DFT results

GGA-PBEsol gives Hf5Ti3Zn2 (Amm2) a density of states within about 0.4 eV of the Fermi energy of 1.121 states/eV per atom and a Ti4Zn–Hf4Zn mixing energy (I4/mmm endmembers as reference) of 23.13 meV/atom. GGA-PBEsol predicts that Sr2Pd3Au3Ga2 (C2/m) has a reflectance R at λ = 589 nm of 63.24 % and an optical constant k at λ = 193 nm of 1.269. rMS-RPBEl predicts that a gallium dopant on a silicon site (site 3 of 5) in Ge2Si5C (P3m1) (Ga doping level: 20%) has a density of states within about 0.4 eV of the Fermi energy of 0.147 states/eV per atom. r²SCAN gives Pb substituting for Mn (4-fold site) in YMn7O12 (Im-3) (1 in 14) (remark: not the ground state) a density of states within about 0.4 eV of the Fermi energy of 0.160 states/eV per atom, a spin polarization P close to the Fermi level of 99.65 % and a largest local spin magnetic moment μ_spin of 4.067 Bohr magnetons. LDA predicts that a thin film exposing the (0001) face of Ni2Sn3 (~12 Å thick, outermost Sn replaced by Ge) (remark: doubtful) has a density of states within about 0.2 eV of the Fermi energy of 0.507 states/eV per atom. HSE gives CdPbS2 (C2/m) an arithmetic mean of the Voigt and Reuss shear moduli of 26.94 GPa, a Hill-averaged Young's modulus of 70.75 GPa, an isotropic Poisson ratio (VRH) of 0.313, a longitudinal acoustic velocity (polycrystalline average) of 3.818 km/s, a transverse elastic wave velocity in the polycrystal of 1.992 km/s and a θ_D from the mean sound velocity of 231.8 K. r²SCAN gives an arsenic dopant on an antimony site (site 1 of 2) in Y8Sb3Te4 (C2/m) (1 out of 6) an a-axis lattice constant of 12.17 Å, a length of lattice vector b of 12.20 Å, a cell length c of 8.601 Å, a mean dopant-site bond length (CN = 6) of 2.880 Å and a change in cell volume per atom of -1.175 %. SCAN+rVV10 gives Sb2Te3 (P-3m1) an E_form of -0.1 eV atom⁻¹. Measurements on Sb2Te3 (rhombohedral, R-3m) find a formation enthalpy of -56.5 kJ/mol (298 K). rev-vdW-DF2 gives ZrPtS3Se (P3m1) (remark: doubtful: it relaxed to a cell whose proportions differ from the given one's by over 8%) an average volume per atom of 21 Å³/atom. r2SCAN+SOC predicts that a zirconium dopant on a titanium site in TiPtSi (Pnma) (1 out of 8) has an energy of substitution of -0.3 eV. GGA-PBEsol gives the (0001) surface of Fe4Co3 (R-3m) (5.7 Å film) a γ_surf of 2.8 J m-2. mTASK predicts that ordered TaMoS1.5Se2.5 (Cm) has a density of states within about 0.4 eV of the Fermi energy of 0.289 states/eV per atom. SOGGA gives the (11-20) surface of CoCuSn4 (R-3m) (8.8 Å film) a work function of 4.3 eV. r²SCAN gives Ta4NbMo (Amm2) a ρ of 14.35 g/cc, a mean NN distance of 2.783 Å, an a-axis lattice constant of 4.667 Å, a length of lattice vector b of 3.269 Å, a cell length c of 13.84 Å and a mean nearest-neighbour (NN) distance of niobium for a coordination number of 8 of 2.831 Å. HSE06+D3(BJ) predicts that a scandium dopant on a tungsten site (next to 6 Se) in TaWSSe3 (P3m1) (1 out of 6) has a density of states within about 0.4 eV of the Fermi energy of 0.364 states/eV per atom. r²SCAN predicts that L12 TaRh3 (Pm-3m) has a density of states within about 0.4 eV of the Fermi energy of 0.546 states/eV per atom. HSEsol gives a chlorine dopant on a selenium site (next to 3 Pd) in PtPd2Te4Se2 (Cm) (1 out of 6) (remark: doubtful: the average over energy may be far from the value at the Fermi level itself, and can even change the other way) a density of states within about 0.4 eV of the Fermi energy of 0.273 states/eV per atom. GGA-PBEsol predicts that the (001) surface of InGa2AlO6 (C2/c) (5.2 Å film) has a γ_surf of 1.2 J m-2. r2SCAN+SOC predicts that Ba2AuGa3Ge4 (P-4m2) has a density of states within about 0.4 eV of the Fermi energy of 0.308 states/eV per atom. BLYP+D3(BJ) gives CsMgBi (P4/nmm) a conduction-band effective mass of 0.13 m0. optB88-vdW gives a (100) slab of Ti2TaAl9 (C2/m) (6.8 Å thick) a work function of 4.4 eV. HSE gives a neutral Mg interstitial in MgPt6Bi (P4/mmm) (32-atom cell, from the pure elements) (remark: doubtful: it includes the strain energy of another functional's geometry) a defect formation enthalpy ΔH_f of 2.3 eV. vdW-DF-C09 predicts that a (010) slab of BaPtBi3 (Pmn2_1) (19.6 Å thick) (remark: doubtful: it includes the strain energy of another functional's geometry) has a γ_surf of 0.5 J m-2. HSE gives a thin film exposing the (100) face of FeIrB (thickness t ≈ 8 Å (ordered-cell indices), Ru substitution at the outermost Fe sites) a computed VBM–CBM gap of 0.0 eV. SOGGA predicts that a (100) slab of Y3Pt (Pnma) (10.5 Å thick) (remark: doubtful: it includes the strain energy of another functional's geometry) has a γ_surf of 1.2 J m-2. r²SCAN gives an aluminum dopant on a silicon site (site 3 of 3) in Co2Ni3Si10 (I4/mmm) (Al doping level: 5%) (remark: doubtful) a density of states within about 0.4 eV of the Fermi energy of 0.197 states/eV per atom. r2SCAN+SOC predicts that a phosphorus dopant on a sulfur site (site 1 of 4) in Hf2ZrNbS8 (P-3m1) (1 out of 24) (remark: doubtful: it includes the strain energy of another functional's geometry) has an energy of substitution of 2.9 eV. ωB97X predicts that SnGe2SSe2 (P1) (remark: doubtful) has a computed width of the largest electronic gap close to E_F of 3.921 eV and a computed occupied-unoccupied gap of 3.921 eV. HISS predicts that Ca6O5F (C2/m) has a computed VBM–CBM gap of 0.0 eV. HSE predicts that a (11-20) slab of Ta7Mo (R-3m) (11.5 Å thick) has a density of states within about 0.2 eV of the Fermi energy of 0.852 states/eV per atom. PET-MAD-S 1.6 (machine-learned potential) gives Mg substituting for Li in LiNi2P2 (I4/mmm) (1 in 5) an energy of substitution of 0.3 eV. HSE predicts that Mg2AgInSe4 (Cm) has an a-axis lattice constant of 15.55 Å, a length of lattice vector b of 4.262 Å, a cell length c of 7.417 Å, a ρ of 4.466 g/cc, a mean NN distance of 2.569 Å and a conventional unit-cell parameter β of 117.4 degrees.